TiSrSi2O7 (space group Cmcm), substitutional indium on the titanium site, 1 out of 4
functional: AK13
M_tot per cell: 0.995 μ_B
maximum local spin moment: 0.767 μ_B

stannite HgCu2GeS4 (space group I-42m), substitutional molybdenum on the mercury site, 1 out of 4
functional: r²SCAN
remark: doubtful: the moment doesn't fit the electron count, so bands are partly filled on this k-mesh
M_tot per cell: 1.804 μ_B
maximum local spin moment: 0.924 μ_B

BiO2 (dibismuth tetroxide) (space group P-1), substitutional palladium on the bismuth site (6-fold site), 1 out of 12
functional: mBEEF
M_tot per cell: 1 μ_B
maximum local spin moment: 0.163 μ_B

Mg2CdTeO6 (space group R3), neutral Mg vacancy (site 2 of 2), 40-atom cell
functional: r²SCAN
M_tot per cell: 2 μ_B
maximum local spin moment: 0.177 μ_B

europium hafnate pyrochlore, neutral oxygen-site vacancy (next to 2 Hf), 44-atom host supercell
functional: HSEsol
M_tot per cell: 50 μ_B
maximum local spin moment: 6.229 μ_B

geikielite (magnesium titanium trioxide) (space group R-3), substitutional silicon on the magnesium site, 1 out of 8
functional: LDA+U
M_tot per cell: 2 μ_B
maximum local spin moment: 0.359 μ_B

Al5In3N8 (space group Cm), neutral indium-site vacancy (site 3 of 3), 48-atom host supercell
functional: AM05
M_tot per cell: 3 μ_B
maximum local spin moment: 0.445 μ_B

post-titanite CaGe2O5, substitutional iron on the germanium site (6-fold site), 1 out of 8
functional: HSE06
remark: doubtful: the run may have ended in a false, metastable or unconverged electronic or spin state
M_tot per cell: 2 μ_B
maximum local spin moment: 1.999 μ_B

Li8TeSe3O16 (space group P2), neutral Li vacancy (site 5 of 5), 28-atom cell
functional: WC
M_tot per cell: 1 μ_B

RhNaSe2 (space group R-3m), neutral rhodium antisite on the selenium site, 28-atom host supercell
functional: r²SCAN
M_tot per cell: 1 μ_B
maximum local spin moment: 0.711 μ_B

Bi2Mg2NaRb (space group P4mm), substitutional lithium on the magnesium site, 1 out of 8
functional: WC
remark: doubtful
M_tot per cell: 0.285 μ_B
maximum local spin moment: 0.061 μ_B

SnCoLi2S4 (space group Pc), substitutional zinc on the lithium site (site 2 of 2), 1 out of 8
functional: r²SCAN
M_tot per cell: 11 μ_B
maximum local spin moment: 2.381 μ_B

ScRhZn4 (space group F-43m), Nb substituting for Sc, 1 in 4
functional: PBEsol
M_tot per cell: 2 μ_B
maximum local spin moment: 1.046 μ_B

15R-carborundum, substitutional cadmium on the silicon site (site 5 of 5), 1 out of 35
functional: HLE17
M_tot per cell: 2.034 μ_B
maximum local spin moment: 0.337 μ_B

Ru2LaBa3O9 (space group P6_3/mmc), substitutional chlorine on the oxygen site (6-fold site), 1 out of 18
functional: PBEsol0
M_tot per cell: 5 μ_B
maximum local spin moment: 0.889 μ_B

ScO2 (space group C2/m), P substituting for O (next to 4 Sc), 1 in 16
functional: LDA
M_tot per cell: 1 μ_B
maximum local spin moment: 0.698 μ_B

anatase-type tin(IV) oxide (space group I4_1/amd), neutral tin-site vacancy, 30-atom host supercell
functional: PBEsol
M_tot per cell: 3.999 μ_B
maximum local spin moment: 0.480 μ_B

rhombohedral perovskite lanthanum gallium oxide, substitutional phosphorus on the oxygen site, dopant: P, 4.17%
functional: PBEsol
M_tot per cell: 1 μ_B
maximum local spin moment: 0.319 μ_B

SrN6 (space group Fddd), substitutional oxygen on the nitrogen site (3-fold site), 1 out of 36
functional: r²SCAN
M_tot per cell: 1 μ_B
maximum local spin moment: 0.203 μ_B

KTaO3 (potassium metatantalate) (space group Pm-3m), substitutional zirconium on the tantalum site, 1 out of 8
functional: r²SCAN+D3(BJ)
remark: doubtful
M_tot per cell: 0.333 μ_B
maximum local spin moment: 0.032 μ_B

ZnMnF4 (space group Pnc2), neutral fluorine-site vacancy (next to 1 Mn and 2 Zn), 24-atom host supercell
functional: r²SCAN
remark: not the ground state
M_tot per cell: 19 μ_B
maximum local spin moment: 4.404 μ_B

Ga2In3N5 (space group R3m), neutral native nitrogen interstitial, 30-atom host supercell
functional: r²SCAN
remark: doubtful: the moment doesn't fit the electron count, so bands are partly filled on this k-mesh
M_tot per cell: 1.125 μ_B
maximum local spin moment: 0.337 μ_B

Mg2In3GaO8 (space group R-3m), neutral Ga vacancy, 56-atom cell
functional: r²SCAN
M_tot per cell: 3 μ_B
maximum local spin moment: 0.368 μ_B

NaFeAlH6 (space group P312), neutral O interstitial, 72-atom cell
functional: r²SCAN+rVV10
M_tot per cell: 2 μ_B

NiScF5 (space group C2/c), neutral native fluorine interstitial, 28-atom host supercell
functional: r²SCAN
remark: not the ground state
M_tot per cell: 9 μ_B
maximum local spin moment: 2.000 μ_B

InAl3N4 (space group R3m), Cd substituting for Al (site 1 of 3), 1 in 12
functional: HSE06
remark: doubtful
M_tot per cell: 1 μ_B

Al3Ga4N3P4 (space group Cm), neutral nitrogen-site vacancy (next to 1 Al and 3 Ga), 42-atom host supercell
functional: PBEsol
remark: doubtful
M_tot per cell: 0.116 μ_B
maximum local spin moment: 0.007 μ_B

Mg6LaCu2 (space group P4/mmm), Mn substituting for Cu, 25% Mn
functional: rMS-RPBEl
M_tot per cell: 3.644 μ_B
maximum local spin moment: 3.929 μ_B

Zn2MgSe3 (space group I-4m2), substitutional copper on the magnesium site, dopant: Cu, 20%
functional: PBEsol
remark: doubtful: the moment doesn't fit the electron count, so bands are partly filled on this k-mesh
M_tot per cell: 0.785 μ_B
maximum local spin moment: 0.220 μ_B

stannite CdCu2SiTe4 (space group I-42m), substitutional cobalt on the cadmium site, 1 out of 4
functional: r²SCAN+rVV10
M_tot per cell: 3 μ_B
maximum local spin moment: 2.327 μ_B

FeRbSe2 (space group C2/c), substitutional phosphorus on the selenium site, 1 out of 16
functional: PBEsol
remark: doubtful: the moment doesn't fit the electron count, so bands are partly filled on this k-mesh
M_tot per cell: 0.668 μ_B
maximum local spin moment: 2.724 μ_B

B-ditantalum pentoxide, substitutional cadmium on the tantalum site, 1 out of 8
functional: r²SCAN
M_tot per cell: 3 μ_B
maximum local spin moment: 1.110 μ_B